{"compound": "a Σ5 twist (100) grain boundary in Mo with its roomy atom taken out and its tight atom taken out", "method": "PET-MAD (a learned potential)", "segregation energy per point defect [eV]": -2.35, "γGB [J/m^2]": 2.29, "excess free volume [Å]": 0.242}